DFT results

At the HSE06 hybrid DFT level, In1 N1 Sc2 (10-10) (space group P6₃/mmc) (5.6-Å-thick slab) shows a DOS within ~0.2 eV of EF of 0.558 states/eV per atom.

According to r2SCAN+D3(BJ), a neutral Ta interstitial in TaTe3 (space group P21/m) (32-atom cell) has a largest displacement magnitude among host-lattice atoms of 0.211 Å.

At the HSE06 hybrid DFT level, monoclinic NaOH (space group P21/m) shows a theoretical largest energy gap near the Fermi level of 4.792 eV and a theoretical energy gap between occupied and unoccupied states of 4.792 eV.

At the SG4 level, Ge1 O6 Ti2 (001) (space group C2/c) (10.1-Å-thick slab) shows an ionization energy of 7.32 eV.

At the r2SCAN+SOC level, Al1 Cr1 Fe2 (space group P4/mmm) shows a net magnetic moment μ of 0.28 μB per atom. Measurements on Al1 Cr1 Fe2 (L2_1, Fm-3m) find a saturation moment per atom of 0.417 μB.

At the GGA-PBEsol level, a (100) slab of Ca1 Fe2 P1 Si1 (thickness ≈ 8 Å, Y substituted for the outermost Ca) (remark: doubtful) shows a theoretical Eg of 0.00 eV.

According to GGA-PBEsol, Al1 Ba2 Sn1 (space group Cm) has a volume of 41.5 Å^3/atom.

At the OFR2 level, Ga2 P1 Sb1 (010) (space group C2/m) (7.3-Å-thick slab) shows a vacuum work function of 4.53 eV.

At the HSE06 hybrid DFT level, the (11-20) surface of YAlCO (space group P63mc) (6.9 Å film) shows an EA of 1.59 eV.

According to GGA-PBEsol, Co2 Ni1 (001) (space group I4₁/amd) (15.5-Å-thick slab) (remark: doubtful) has a spin polarisation of the electronic states near the Fermi level of -78.77 %.

At the MACE-MPA-0 (machine-learned potential) level, Mo2 Ta3 W4 (space group P-3m1) shows a frequency of the lowest Γ-point optical mode (negative values denote imaginary frequencies) of 103.6 cm^-1.

At the r2SCAN meta-GGA level, a neutral H interstitial in In7P6As (space group C2) (28-atom cell) shows a largest displacement magnitude among host-lattice atoms of 0.480 Å.